| Compound | Space group | Method | Effective mass of electrons along the crystallographic b axis [mₑ] | me*[001] [mₑ] | Effective electron mass along a* [mₑ] |
|---|---|---|---|---|---|
| monoclinic lithium calcium gadolinium selenide (LiCaGdSe3) | C2/m, monoclinic | DFT-r2SCAN | 0.28 | 0.39 | 1.2 |